Calculated properties

Pt9CuSn2 (P4/mmm)
functional: r2SCAN-L
density of states within about 0.4 eV of the Fermi level: 0.761 states/eV per atom

NbMo2 (001) surface (I4/mmm), 14.3 Å slab
functional: r2SCAN
work function: 3.81 eV

NiAgCu4Al2 (R3m), neutral Al-on-Ag antisite, 32-atom cell
functional: r2SCAN+rVV10
density of states within about 0.4 eV of the Fermi level: 0.297 states/eV per atom

NaLi2Sc6Nb3N12 (Fmm2)
functional: r2SCAN+D3(BJ)
remark: doubtful
static permittivity: 36.8

cubic rubidium hexafluorotitanate
functional: HSE06
calculated widest gap near the Fermi level: 7.324 eV
calculated gap between filled and empty levels: 7.324 eV

MgZr2Al (P4/mmm), neutral Ar interstitial defect, 36-atom host supercell, chemical potentials taken from the elemental phases
functional: PBEsol
defect formation energy: 5.40 eV

ScNi2P2 (I4/mmm), neutral Sc-on-Ni antisite, 25-atom host supercell, chemical potentials taken from the elemental phases
functional: LDA
remark: doubtful: it includes the strain energy of another functional's geometry
defect formation energy: 1.50 eV

HfS (hafnium monosulfide) (I41md), (110)-oriented surface, 13.1 Å slab
functional: HISS
remark: doubtful: it includes the strain energy of another functional's geometry
surface energy: 1.80 J/m2